ordered Ca0.25Sr0.75S (P4/mmm)
functional: DFT-HSE06
E_f: -2.32 eV atom⁻¹

RuPt (P-6m2)
functional: LDA+SOC
E_f: 0.13 eV atom⁻¹

AgNaRb2Te4Ti (C222)
functional: DFT-r2SCAN
E_f: -0.98 eV atom⁻¹

BaPtAs2 (P2/m)
functional: MACE-MPA-0 (machine-learned potential)
E_f: -0.83 eV atom⁻¹

BiPtTe (Pmn21)
functional: r2SCAN+SOC
E_f: -0.29 eV atom⁻¹

Cu2SnZr (Fm-3m)
functional: PBEsol+SOC
E_f: -0.21 eV atom⁻¹

AgPdPtTa (I-4m2)
functional: optPBE-vdW
E_f: -0.23 eV atom⁻¹

Ca4Co (Pm-3m)
functional: DFT-r2SCAN
E_f: 0.24 eV atom⁻¹